Computed values

* an N dangling bond (backed by three Al) with O in place of the N near the interface of Al2O3 on Al0.25Ga0.75N(0001), 1.3 Å into the Al0.25Ga0.75N from interface 2, the N face, (000-1), of Al0.25Ga0.75N against Al2O3: TASK (remark: one site in one model; the same calculation in HSE06 missed its lab check) (+1/0) charge transition level above the VBM of Al0.25Ga0.75N 0.09 eV
* N vacancy near the interface of Si3N4 on polar Al0.25Ga0.75N surfaces, depth 1.8 Å in a-Si3N4 from interface 2 with the N face (000-1) of Al0.25Ga0.75N, site with 3 Si neighbours: r2SCAN (remark: one site in one model; a metastable level in HSE06; the carrier is trapped on other atoms nearby; the same calculation in HSE06 missed its lab check) (0/-1) charge transition level above the VBM of Al0.25Ga0.75N 1.32 eV